Within PET-OMAD-S (machine-learned potential), Tl substituting for Ga in ScZn2Ga2 in I4/mmm (1 in 10) is found to have an energy of substitution of 1.2 eV.
Within DFT (r2SCAN), Mg substituting for Zn in CaZn2GaAl in I-4m2 (1 in 10) is found to have an energy of substitution of 0.9 eV.
Within hybrid DFT (HSE06), a N dopant on an O site (1-fold site) in BaSrS<sub>2</sub>O<sub>8</sub> in P-3m1 (1/24 substitution) (remark: doubtful: it includes the strain energy of another functional's geometry) is found to have an energy of substitution of 5.3 eV.
A Si dopant on a Ti site in HfTi<sub>2</sub>N (hafnium titanium nitride) in Cmmm (1/18 substitution) was studied in DFT (PBEsol), where its energy of substitution equals 1.4 eV.
A Pt dopant on an Ag site (next to 3 La and 6 Mg) in intermetallic MgLaAg in P31m (1/9 substitution) was studied in hybrid DFT (HSE06) (remark: doubtful: it includes the strain energy of another functional's geometry), where its energy of substitution equals -1.9 eV.
Within DFT (r2SCAN), an In dopant on a Ge site (site 6 of 8) in Ge<sub>4</sub>Si<sub>3</sub> in Cm (1/24 substitution) (remark: doubtful) is found to have an energy of substitution of 0.8 eV.
A Sb dopant on a Cd site in MgCdSi<sub>2</sub>P<sub>4</sub> in I-4 (1/4 substitution) was studied in DFT (PBEsol) (remark: doubtful), where its energy of substitution equals 2.3 eV.
A Sc dopant on a Ca site in CaPd<sub>4</sub>P<sub>2</sub> (calcium palladium phosphide) in P4<sub>2</sub>/mnm (1/4 substitution) was studied in DFT (r2SCAN), where its energy of substitution equals 0.1 eV.
Within DFT (PBEsol), a Ru dopant on a Fe site (next to 8 Fe) in D03 Fe<sub>3</sub>Ga (1/24 substitution) is found to have an energy of substitution of 0.9 eV.
A Cu dopant on a Ti site in ordered Zr<sub>0.5</sub>Ti<sub>0.5</sub>Te<sub>2</sub> in P2/m (1/4 substitution) was studied in HSE06+D3(BJ), where its energy of substitution equals 3.5 eV.
Within WC, a Sb dopant on a S site in ordered Mg<sub>0.5</sub>Hg<sub>0.5</sub>S in R-3m (1/14 substitution) (remark: doubtful: it includes the strain energy of another functional's geometry) is found to have an energy of substitution of 2.9 eV.
A Cu dopant on a Ta site in wolframite indium orthotantalate (1/4 substitution) was studied in r2SCAN+rVV10, where its energy of substitution equals 12.7 eV.